Compound & Symmetry & Case & Method & Remark & Result \\
\hline
InAl$_2$Sb$_3$ & Cc, #9 & point defect Sb$_{\mathrm{Al}}$, at (0.0, 0.42, 1.0), Wyckoff 4a & r2SCAN+rVV10 with HSE06 band edges & - & (2+/+) thermodynamic transition level above the valence band edge 0.50 eV; (2+/+) thermodynamic transition level below the conduction band edge 1.12 eV; (+/0) thermodynamic transition level above the valence band edge 0.90 eV; (+/0) thermodynamic transition level below the conduction band edge 0.72 eV; (0/-) thermodynamic transition level above the valence band edge 1.41 eV; (0/-) thermodynamic transition level below the conduction band edge 0.21 eV \\
strontium tungsten oxide & P4/nbm, #125 & point defect N$_{\mathrm{O}}$ & HSE & further charges may be stable & (3+/2+) thermodynamic transition level above the valence band edge 1.02 eV; (3+/2+) thermodynamic transition level below the conduction band edge 4.32 eV; (2+/+) thermodynamic transition level above the valence band edge 1.35 eV; (2+/+) thermodynamic transition level below the conduction band edge 3.99 eV; (+/0) thermodynamic transition level above the valence band edge 2.41 eV; (+/0) thermodynamic transition level below the conduction band edge 2.93 eV \\
ordered CuIn$_{0.5}$Al$_{0.5}$Te$_2$ & I$\bar{4}$2m, #121 & point defect V$_{\mathrm{Al}}$ & r2SCAN+rVV10 with HSE06 band edges & - & (0/-) thermodynamic transition level above the valence band edge 0.08 eV; (0/-) thermodynamic transition level below the conduction band edge 1.11 eV; (-/2-) thermodynamic transition level above the valence band edge 0.40 eV; (-/2-) thermodynamic transition level below the conduction band edge 0.79 eV; (2-/3-) thermodynamic transition level above the valence band edge 0.74 eV; (2-/3-) thermodynamic transition level below the conduction band edge 0.45 eV \\
double perovskite Ba$_2$TmNbO$_6$ & - & point defect La$_{\mathrm{Ba}}$ & HSE & further charges may be stable; 4f levels left out & (+/0) thermodynamic transition level above the valence band edge 4.17 eV; (+/0) thermodynamic transition level below the conduction band edge 0.32 eV \\
indium gallium zinc oxide & P2/m, #10 & V$_{\mathrm{Ga}}$–Hf$_{\mathrm{In}}$, chemically ordered alloy & r²SCAN & Hf_In–v_Ga can rearrange into a lower defect & (-/2-) thermodynamic transition level above the valence band edge 0.69 eV \\
Ca(SCN)2 & C2/c & Ca vacancy & r2SCAN with HSE06 band edges & - & (-/2-) thermodynamic transition level above the valence band edge 1.73 eV; (-/2-) thermodynamic transition level below the conduction band edge 2.86 eV \\
monoclinic hafnium(IV) oxide & - & Sc$_{\mathrm{Hf}}$–Ca$_{\mathrm{Hf}}$ & PBE0 & the host may rearrange around Ca_Hf–Sc_Hf(0); the host may rearrange around Ca_Hf–Sc_Hf(-1) & (0/-) thermodynamic transition level above the valence band edge 1.30 eV \\
chalcopyrite zinc tin nitride & - & point defect Al$_{\mathrm{Sn}}$ & HSE & - & (0/-) thermodynamic transition level above the valence band edge 0.05 eV; (0/-) thermodynamic transition level below the conduction band edge 1.12 eV \\
CaFe2O4-type magnesium aluminium oxide & - & point defect Al$_{\mathrm{Mg}}$ & HSE & - & (+/0) thermodynamic transition level above the valence band edge 5.73 eV; (+/0) thermodynamic transition level below the conduction band edge 1.40 eV; (0/-) thermodynamic transition level above the valence band edge 6.04 eV; (0/-) thermodynamic transition level below the conduction band edge 1.09 eV \\
Al$_5$C$_3$N & P6$_3$mc, #186 & point defect P$_{\mathrm{C}}$, at (0, 0, 0.35), Wyckoff 2a & HSE & - & (+/0) thermodynamic transition level above the valence band edge 1.54 eV; (+/0) thermodynamic transition level below the conduction band edge 0.09 eV \\
MgPd$_2$PtO$_6$ & Cmmm, #65 & point defect V$_{\mathrm{O}}$, lattice site 8p, (x, y, z) = (0.21, 0.37, 0) & r2SCAN with HSE06 band edges & - & (0/-) thermodynamic transition level above the valence band edge 0.16 eV; (0/-) thermodynamic transition level below the conduction band edge 0.33 eV \\
GeSiSe3 & C2/m & P on Si's site & HSE & - & (+/-) thermodynamic transition level above the valence band edge 0.64 eV; (+/-) thermodynamic transition level below the conduction band edge 0.90 eV \\
4H-stannic sulfide & - & point defect Sb$_{\mathrm{Sn}}$ & HSE & - & (+/0) thermodynamic transition level above the valence band edge 1.47 eV; (+/0) thermodynamic transition level below the conduction band edge 0.68 eV; (0/-) thermodynamic transition level above the valence band edge 1.86 eV; (0/-) thermodynamic transition level below the conduction band edge 0.29 eV \\
ordered Mg$_{0.25}$Zn$_{0.75}$O & Pmn2$_1$, #31 & point defect H$_{\mathrm{i}}$ & HSE & - & (+/0) thermodynamic transition level above the valence band edge 3.15 eV; (+/0) thermodynamic transition level below the conduction band edge 0.06 eV \\
SrY$_2$Si$_3$O$_{10}$ & P$\bar{1}$, #2 & point defect Li$_{\mathrm{Sr}}$ & r2SCAN with HSE06 band edges & further charges may be stable & (0/-) thermodynamic transition level above the valence band edge 1.81 eV; (0/-) thermodynamic transition level below the conduction band edge 5.00 eV \\
palmierite-type tristrontium phosphate & - & point defect O$_{\mathrm{i}}$ & HSE & - & (2+/+) thermodynamic transition level above the valence band edge 0.42 eV; (2+/+) thermodynamic transition level below the conduction band edge 7.02 eV; (+/0) thermodynamic transition level above the valence band edge 1.20 eV; (+/0) thermodynamic transition level below the conduction band edge 6.24 eV; (0/2-) thermodynamic transition level above the valence band edge 3.42 eV; (0/2-) thermodynamic transition level below the conduction band edge 4.01 eV \\